Computed values

Li₃PbC₂ (No. 44) by GGA-PBE -> atomic volume 17.3 A^3/atom
Lu₂TiCoO₆ (No. 225) by GGA-PBEsol -> formation enthalpy -2.56 eV atom⁻¹
jadeite (NaAlSi₂O₆) (No. 15), (001) plane strained biaxially by -0.75% by r²SCAN -> E(ε) − E(0) 1.221 meV/atom, mean in-plane stress σ∥ (positive = tensile) -2.267 GPa
ZrCd₂ (No. 194) by SevenNet-l3i5 (machine-learned potential) -> C44 17.55 GPa
ScPb2TaO6 (C2/m) by GGA-PBE -> CBM effective mass 0.30 m0
Co₂Si₅P₇ (No. 4) by GGA-PBE -> formation enthalpy -0.28 eV atom⁻¹
LiYPCl (No. 160) by GW (G0W0 from PBE) -> calculated minimum vertical band gap 3.294 eV
ordered TiSi₀.₅Ge₀.₅ (No. 12) by LAK -> atomic volume 15.5 A^3/atom